Simulation summary

According to r2SCAN-D4/SMD//B3LYP-D4, the reaction of S(O)2(OH)(OOH) with GeH2(OH)(GeH3) in water to give H2SO4 and GeH2(OH)(OGeH3) (un-ionized molecules at 1 M in pure water, without explicit solvation) (remark: checked against only a few measurements) has a ΔG_rxn at 25 °C of -378.9 kJ mol⁻¹. According to PBE0-D3(BJ)/SMD//B3LYP-D4, the breaking of the Hf-O bond by aqueous F⁻ in hafnium silicate modeled as the cluster Hf(OH)3-OSi(OH)3 (plus 3 explicit H2O, etchant conc. 1 M, route beginning with attachment of the incoming group to the metal) (remark: this method missed its lab check; includes the metal's uptake of water; the metal may hold too few waters; forms with a further bridge, which can be much lower, were left out) has a Gibbs free energy of the reactant complex relative to the separated reactants at 25 °C of -42.2 kJ mol⁻¹ and a relative Gibbs energy of TS1 (Hf-F formation, 25 °C, separated reactants taken as zero) of 0.5 kJ mol⁻¹. According to detailed balance with unit sticking on optB88-vdW//rev-vdW-DF2, C2H4 adsorbed on Rh(100) (remark: the same calculation in rev-vdW-DF2 missed its lab check on binding energies) has a log10 of the desorption rate constant in s⁻¹ at 200 °C of 1.7, a log10 of the desorption rate constant in s⁻¹ at 300 °C of 4.2 and a log10 of the desorption rate constant in s⁻¹ at 400 °C of 5.9. At the HSE06 ΔSCF on r2SCAN+rVV10 geometries level, a Si atom (in a molecule with no bond to the surface; bonded to H and 3 N) of intact adsorbed SiH(NMe2)3 on α-cristobalite SiO2(101) slab terminated by 2.4 Me3SiO and 2.4 OH groups per nm² of surface (θ = 0.61 nm⁻²) (remark: not checked against measurements; one of several forms of this termination) shows a ΔBE(Si 2p3/2) relative to Si bonded to H and 3 N in gas-phase SiH(NMe2)3 of -0.31 eV.